According to SCAN, PbSnCSe in R3m (at 2 GPa) has a calculated smallest direct gap of 0.970 eV.
At the PBEsol0 level, Cu3In2AlO6 in C2/m (+4.5% strain applied along the [001] axis) shows a calculated smallest direct gap of 3.226 eV.
At the rev-vdW-DF2 level, Pb4SSeTe2 in C2/m (-1.5% strain applied along the [100] axis) shows a calculated smallest direct gap of 0.588 eV.
At the GW (G0W0 from PBE) level, A-type lanthanum oxide shows a calculated smallest direct gap of 5.508 eV. Measurements on La2O3 (C-form, Ia-3) find an optical gap of 5.6 eV (film, onset of strong absorption, UV absorption edge).
At the B3LYP level, cubic barium titanate in Pm-3m (biaxial ε∥ = +1%, (001) plane) shows a calculated smallest direct gap of 3.387 eV. Experiment gives unstrained BaTiO3 (Pm-3m) a band gap of 3.41 eV (thermal gap from high-temperature equilibrium conductivity (above 600 C), conductivity minimum vs PO2).
At the r²SCAN level, PbTiO3 (lead titanate) in P4mm (biaxial ε∥ = +3.6%, (001) plane) shows a calculated smallest direct gap of 2.118 eV.
According to LDA, AlB5N4P2 in P3m1 has a calculated smallest direct gap of 0.906 eV.
At the PBEsol level, CdSnO2 in P4mm shows a calculated smallest direct gap of 1.039 eV.
According to LDA, 4H-zinc sulfide (biaxial ε∥ = -0.8%, (0001) plane) has a calculated smallest direct gap of 2.104 eV. Experiment gives unstrained ZnS (4H, P63mc) a band gap of 3.85 eV.
According to PBE, Ga2AlP2Sb in Imm2 (biaxial ε∥ = -2.25%, (001) plane) has a calculated smallest direct gap of 0.716 eV.
At the rev-vdW-DF2 level, Sn2SbNbO6 in Amm2 shows a calculated smallest direct gap of 1.312 eV.
According to PBEsol+D3, CaMgRb2F6 in Fm-3m (+0.5% strain applied along the [001] axis) has a calculated smallest direct gap of 6.546 eV.
At the PBEsol level, Ga7AlSb8 in Pmm2 (remark: doubtful: the gap is so narrow that the bands may be crossed or inverted) shows a calculated smallest direct gap of 0.101 eV.
At the GW (G0W0 from LDA) level, CaZn2P2 in P-3m1 (biaxial ε∥ = +3%, (10-10) plane) shows a calculated smallest direct gap of 1.690 eV.
According to WC, Cs2TiBr3I3 in R3m (on the lattice of Cs2ZrBr3I3) has a calculated smallest direct gap of 1.022 eV.
At the HSE06 level, Y2ScGaN4 in R-3m (-4.5% strain applied along the [1-100] axis) shows a calculated smallest direct gap of 2.344 eV.